rev-vdW-DF2 predicts that Cu2PI [P-6m2] (at 1.5 GPa) has a DOS near E$_F$ (about ±0.4 eV) of 0.379 states/eV per atom.